First-principles data

* Sc6GeSe3S2 [C2/m]: r2SCAN ε2^inter(3 eV) 5.8, ε2^inter(5 eV) 7.5